Calculations on ZrGa4 [I4/mmm] with DFT (PBE) yield a theoretical density of 6.80 g/cm³, an E_hull (compound itself excluded from the hull) of 33 meV/atom, a cohesive energy (E_coh) of 3.70 eV/atom and a D(EF) of 0.45 per eV per atom.

Calculations on Na4N3I3 [No. 164] with DFT (PBE) yield a theoretical density of 2.55 g/cm³, an E_hull (compound itself excluded from the hull) of 89 meV/atom and a cohesive energy (E_coh) of 3.12 eV/atom.

With optB86b-vdW, we obtain for SnGe2As3 [No. 12] a theoretical density of 5.35 g/cm³.

Calculations on LaPtSn [F-43m] with DFT (r2SCAN) yield a theoretical density of 9.29 g/cm³, a cohesive energy (E_coh) of 5.31 eV/atom and a D(EF) of 1.463 per eV per atom.

Calculations on GeO2 [No. 217] with DFT (PBE) yield a theoretical density of 2.80 g/cm³, an E_hull (compound itself excluded from the hull) of 16 meV/atom and a cohesive energy (E_coh) of 4.90 eV/atom. In experiments on GeO2 (rutile, P42/mnm), the cohesive energy is 340.9 kcal/mol. In experiments on GeO2 (α), the density is 6.239 g/cm³.

With DFT (r2SCAN), we obtain for HfCoSn [F-43m] a theoretical density of 10.40 g/cm³, a cohesive energy (E_coh) of 5.14 eV/atom and a D(EF) of 1.04 per eV per atom.

Calculations on AlAgS2 [No. 156] with DFT (r2SCAN) yield a theoretical density of 4.50 g/cm³, an E_hull (compound itself excluded from the hull) of 74 meV/atom and a cohesive energy (E_coh) of 3.93 eV/atom. In experiments on AlAgS2 (chalcopyrite, I-42d), the density is 3.94 g/cm³.

With DFT (r2SCAN), we obtain for Co3Se4O10Cl2 [No. 12] a theoretical density of 4.27 g/cm³, an E_hull (compound itself excluded from the hull) of -9 meV/atom and a cohesive energy (E_coh) of 3.83 eV/atom.

With r2SCAN+U, we obtain for NiMnTeO6 [P312] a theoretical density of 6.16 g/cm³ and a D(EF) of 0.015 per eV per atom.

Calculations on NaYbS2 [R-3m] with DFT (r2SCAN) yield a theoretical density of 4.91 g/cm³, a cohesive energy (E_coh) of 4.16 eV/atom and a D(EF) of 0.49 per eV per atom.

Calculations on MoVFeO7 [No. 146] with PBE+U yield a theoretical density of 2.77 g/cm³.

With DFT (r2SCAN), we obtain for Al3Ta5B [No. 193] a theoretical density of 11.80 g/cm³, an E_hull (compound itself excluded from the hull) of -4 meV/atom, a cohesive energy (E_coh) of 6.75 eV/atom and a D(EF) of 0.24 per eV per atom.

Calculations on Hg3O2I [No. 12] with r2SCAN+D4 yield a theoretical density of 9.05 g/cm³ and an E_hull (compound itself excluded from the hull) of 45 meV/atom.

With DFT (r2SCAN), we obtain for Ti3Ag2 [I4/mmm] a theoretical density of 6.96 g/cm³, an E_hull (compound itself excluded from the hull) of 40 meV/atom, a cohesive energy (E_coh) of 3.97 eV/atom and a D(EF) of 0.83 per eV per atom.

With DFT (r2SCAN), we obtain for NH4FeCl3 [No. 8] a theoretical density of 2.35 g/cm³, an E_hull (compound itself excluded from the hull) of 6 meV/atom and a cohesive energy (E_coh) of 3.34 eV/atom.

With DFT (r2SCAN), we obtain for Al3Pt2Ac [No. 12] a theoretical density of 9.83 g/cm³, an E_hull (compound itself excluded from the hull) of 20 meV/atom, a cohesive energy (E_coh) of 5.35 eV/atom and a D(EF) of 0.43 per eV per atom.